DFT results

formula, case, method, remark, result
"magnesium-doped ZrO2, monoclinic P21/c polymorph, 3.12% cation-site substitution, 1.56% of O sites vacant as compensation", "clamped to the polar phase's (111) plane at +1% biaxial strain, in its own lowest orientation, one quasi-random Zr31MgO63 cell", HSE06 on r2SCAN+rVV10 geometries, not checked against measurements; the monoclinic phase is strongly distorted, computed band gap (counting any defect levels) 5.0 eV
12-formula-unit anatase TiO2 cell containing 2 Y_Ti and 1 oxygen vacancy (V_O), "lowest arrangement found, stress-free, space group P1", LDA, not checked against measurements, computed band gap 2.7 eV
layered hexagonal (held flat) Zn0.67Mg0.33O with Ge on 2.08% of the cation sites and compensating vacancies on 2.08% of the cation sites, "stress-free, one quasi-random Zn30Mg16GeO48 cell", LDA, the same calculation in HSE06 missed its lab check, computed band gap (counting any defect levels) 1.4 eV
perovskite (SrTiO3)_4 cell with Zn occupying 1 and Ta occupying 2 of the Ti positions, "lowest arrangement found, stress-free, space group P1", DD-PBE0 on r2SCAN+rVV10 geometries, not checked against measurements, computed band gap 3.1 eV